Calculated properties

tetragonal Sr2H2Te [I4/mmm, No. 139] by r2SCAN+rVV10 => Eb (indirect exciton, incl. ionic screening) 0.0571 eV, EB of the lowest-lying exciton with ionic screening included 0.0571 eV, radius aX of the lowest-lying exciton (lattice polarisation included) 11.7 Å, relative decrease in exciton binding energy from phonon screening (lowest exciton, direct or indirect) 60 %, ħω_ph at 90% of cumulative ionic screening 122 meV
tetragonal SrS2 [I4/mcm, No. 140] by r2SCAN+rVV10 => Eb (indirect exciton, incl. ionic screening) 0.1034 eV, EB of the lowest-lying exciton with ionic screening included 0.1034 eV, radius aX of the lowest-lying exciton (lattice polarisation included) 8.7 Å, ħω_ph at 90% of cumulative ionic screening 30 meV, relative decrease in exciton binding energy from phonon screening (lowest exciton, direct or indirect) 41 %